Computed values

Formula & Space group & System & Theory & Result & lab value \\
\hline
Mg$_{2}$Cd$_{2}$Se$_{3}$Te & Cm, monoclinic & - & r2SCAN & calculated density 5.682 g/cm^3; mean nearest-neighbor separation 2.756 Å; unit cell dimension a 13.39 Å; lattice constant b 4.034 Å; lattice constant c 7.016 Å; β (conventional cell) 100.4 ° & - \\
CsIn$_{4}$Br$_{5}$ & I4/m, tetragonal & - & r2SCAN & calculated density 4.200 g/cm^3; mean nearest-neighbor separation 3.171 Å; unit cell dimension a 10.72 Å; lattice constant c 6.819 Å; average Br-site bond length (6 nearest neighbors) 3.403 Å & - \\
WSe4 & P4/mcc & - & r2SCAN & calculated density 7.312 g/cm^3; mean nearest-neighbor separation 2.625 Å; unit cell dimension a 6.019 Å; lattice constant c 6.265 Å; average W-site bond length (8 nearest neighbors) 2.625 Å & - \\
PbSnSeTe & R3m, rhombohedral & - & PBEsol & calculated density 7.442 g/cm^3; mean nearest-neighbor separation 3.047 Å; unit cell dimension a 4.380 Å; lattice constant c 21.45 Å; average Sn-site bond length (6 nearest neighbors) 3.064 Å & - \\
gold & Im$\bar{3}$m, cubic & - & r2SCAN & calculated density 18.64 g/cm^3; mean nearest-neighbor separation 2.835 Å; unit cell dimension a 3.274 Å; average distance between Au and its 8 nearest neighbours 2.835 Å & Au (native gold, Fm-3m): density 19 g/cm³ \\
Zr$_{4}$RuCu & Cmmm, orthorhombic & - & r2SCAN & calculated density 7.640 g/cm^3; mean nearest-neighbor separation 2.832 Å; unit cell dimension a 4.627 Å; lattice constant b 10.76 Å; lattice constant c 4.622 Å; average Ru-site bond length (8 nearest neighbors) 2.834 Å & - \\
ZnHg$_{3}$S$_{4}$ & R3m, rhombohedral & - & r2SCAN & calculated density 6.789 g/cm^3; mean nearest-neighbor separation 2.467 Å; unit cell dimension a 4.077 Å; lattice constant c 40.53 Å; average S-site bond length (4 nearest neighbors) 2.512 Å & - \\
Al$_{5}$NP$_{3}$Sb & Cm, monoclinic & - & r2SCAN & calculated density 3.110 g/cm^3; mean nearest-neighbor separation 2.218 Å; unit cell dimension a 19.92 Å; lattice constant b 3.792 Å; lattice constant c 5.331 Å; β (conventional cell) 105.4 ° & - \\
CaThBr$_{6}$ & C2/m, monoclinic & - & r2SCAN+D3(BJ) & calculated density 4.376 g/cm^3; mean nearest-neighbor separation 2.846 Å; unit cell dimension a 7.109 Å; lattice constant b 11.81 Å; lattice constant c 7.100 Å; β (conventional cell) 107.0 ° & - \\
Pb$_{6}$HgSTe$_{6}$ & R3m, rhombohedral & - & HSE06 & calculated density 8.217 g/cm^3; mean nearest-neighbor separation 3.158 Å; unit cell dimension a 4.513 Å; lattice constant c 77.03 Å; average Hg-site bond length (6 nearest neighbors) 3.086 Å & - \\
Cs$_{3}$AgMoWO$_{8}$ & P3m1, trigonal & - & HSE06 & calculated density 5.105 g/cm^3; mean nearest-neighbor separation 2.096 Å; unit cell dimension a 6.426 Å; lattice constant c 8.317 Å; average Ag-site bond length (6 nearest neighbors) 2.610 Å & - \\
Ba$_{2}$TaNbO$_{7}$ & Cm, monoclinic & - & r2SCAN & calculated density 4.877 g/cm^3; mean nearest-neighbor separation 1.992 Å; unit cell dimension a 7.980 Å; lattice constant b 10.53 Å; lattice constant c 5.463 Å; β (conventional cell) 101.6 ° & - \\
Ta$_{5}$Nb & P4/mmm, tetragonal & - & r2SCAN & calculated density 15.31 g/cm^3; mean nearest-neighbor separation 2.858 Å; unit cell dimension a 3.302 Å; lattice constant c 9.926 Å; average Nb-site bond length (8 nearest neighbors) 2.856 Å & - \\
In5GaNP4As & R3 & - & r2SCAN & calculated density 5.108 g/cm^3; mean nearest-neighbor separation 2.323 Å; unit cell dimension a 6.979 Å; lattice constant c 19.81 Å; average nearest-neighbor distance for indium atoms 2.270 Å; average nearest-neighbor distance for gallium atoms 2.340 Å & - \\
InB$_{4}$P$_{5}$ & R3m, rhombohedral & - & r2SCAN & calculated density 3.625 g/cm^3; mean nearest-neighbor separation 2.015 Å; unit cell dimension a 3.167 Å; lattice constant c 49.51 Å; average In-site bond length (4 nearest neighbors) 3.041 Å & - \\
Y2O3 & P63/mmc & - & HSE06 & calculated density 4.952 g/cm^3; mean nearest-neighbor separation 2.213 Å; unit cell dimension a 3.691 Å; lattice constant c 12.84 Å; first-shell ⟨d⟩ at the Y site 2.266 Å & Y2O3 (cubic, Ia-3): density 5.03 g/cm³ (X-ray density) \\
Ba$_{3}$Cu$_{2}$Cd$_{2}$As$_{4}$ & P$\bar{3}$m1, trigonal & - & PBEsol & calculated density 6.363 g/cm^3; mean nearest-neighbor separation 2.789 Å; unit cell dimension a 4.384 Å; lattice constant c 16.68 Å; average Cu-site bond length (3 nearest neighbors) 2.531 Å & - \\
La$_{3}$AsP & C2/m, monoclinic & - & r2SCAN & calculated density 5.223 g/cm^3; mean nearest-neighbor separation 2.955 Å; unit cell dimension a 22.15 Å; lattice constant b 4.287 Å; lattice constant c 7.426 Å; β (conventional cell) 109.5 ° & - \\
Fr2AgAsCl6 & Fm-3m & +1.2% biaxial strain in the (001) plane & r2SCAN & calculated density 4.761 g/cm^3; mean nearest-neighbor separation 2.779 Å; minimum distance from Ag to its nearest neighbors 2.671 Å; distance from silver to the furthest atom in its first coordination sphere 2.787 Å; strain component in the direction normal to (001) -1.133 % & - \\
Nb$_{2}$Ti$_{2}$C$_{3}$ & R3m, rhombohedral & - & r2SCAN & calculated density 6.266 g/cm^3; mean nearest-neighbor separation 2.141 Å; unit cell dimension a 3.134 Å; lattice constant c 29.69 Å; first-shell ⟨d⟩ at the Ti site 2.176 Å & - \\
3C-aluminium nitride & - & +1% biaxial strain parallel to (001) & r2SCAN & calculated density 3.240 g/cm^3; mean nearest-neighbor separation 1.897 Å; minimum distance from Al to its nearest neighbors 1.897 Å; distance from aluminum to the furthest atom in its first coordination sphere 1.897 Å; strain component in the direction normal to (001) -1.083 % & unstrained AlN (wurtzite, P63mc): density 3230 kg/m³ (300 K) \\
HfPtGa & P-6m2 & - & r2SCAN & calculated density 14.56 g/cm^3; mean nearest-neighbor separation 2.679 Å; unit cell dimension a 4.401 Å; lattice constant c 3.013 Å; average Pt-site bond length (3 nearest neighbors) 2.541 Å & - \\
Pb$_{2}$Hg$_{2}$Se$_{3}$Te & R3m, rhombohedral & - & r2SCAN & calculated density 6.851 g/cm^3; mean nearest-neighbor separation 2.793 Å; unit cell dimension a 4.403 Å; lattice constant c 51.10 Å; average Pb-site bond length (4 nearest neighbors) 3.056 Å & - \\
V$_{3}$Se$_{2}$ & I4/mmm, tetragonal & - & rVV10 & calculated density 6.049 g/cm^3; mean nearest-neighbor separation 2.590 Å; unit cell dimension a 3.197 Å; lattice constant c 16.69 Å; average Se-site bond length (5 nearest neighbors) 2.590 Å & - \\
yttrium monocarbide & Cmcm, orthorhombic & - & PBEsol & calculated density 5.364 g/cm^3; mean nearest-neighbor separation 2.066 Å; unit cell dimension a 3.346 Å; lattice constant b 12.82 Å; lattice constant c 2.913 Å; average C-site bond length (2 nearest neighbors) 1.640 Å & - \\
Ca2Zn2Sb2O & P63/mmc & - & r2SCAN & calculated density 5.002 g/cm^3; mean nearest-neighbor separation 2.423 Å; unit cell dimension a 4.336 Å; lattice constant c 19.18 Å; first-shell ⟨d⟩ at the Ca site 2.976 Å & - \\
La$_{4}$Fe$_{2}$Zn$_{2}$BC & I4/mmm, tetragonal & - & PBEsol & calculated density 6.541 g/cm^3; mean nearest-neighbor separation 2.428 Å; unit cell dimension a 7.468 Å; lattice constant c 7.473 Å; average Fe-site bond length (2 nearest neighbors) 1.868 Å & - \\
MoWPt10 & C2/m & - & r2SCAN & calculated density 20.19 g/cm^3; mean nearest-neighbor separation 2.721 Å; unit cell dimension a 7.835 Å; lattice constant b 7.939 Å; lattice constant c 6.216 Å; β (conventional cell) 108.4 ° & - \\
Hg$_{4}$ZnSe$_{5}$ & R3m, rhombohedral & - & r2SCAN & calculated density 7.452 g/cm^3; mean nearest-neighbor separation 2.605 Å; unit cell dimension a 4.291 Å; lattice constant c 52.92 Å; average Hg-site bond length (4 nearest neighbors) 2.661 Å & - \\
SnPbGe$_{4}$S$_{2}$Te$_{4}$ & Cm, monoclinic & - & PBEsol & calculated density 6.385 g/cm^3; mean nearest-neighbor separation 2.791 Å; unit cell dimension a 21.96 Å; lattice constant b 4.145 Å; lattice constant c 7.195 Å; β (conventional cell) 109.0 ° & - \\
Ag2BiGaO4 & P-3m1 & - & r2SCAN & calculated density 7.862 g/cm^3; mean nearest-neighbor separation 2.109 Å; unit cell dimension a 3.242 Å; lattice constant c 12.96 Å; average Bi-site bond length (6 nearest neighbors) 2.335 Å & - \\
V$_{4}$AgAlC$_{2}$ & P$\bar{6}$m2, hexagonal & - & r2SCAN & calculated density 6.185 g/cm^3; mean nearest-neighbor separation 2.198 Å; unit cell dimension a 2.902 Å; lattice constant c 13.35 Å; average Ag-site bond length (12 nearest neighbors) 2.883 Å & - \\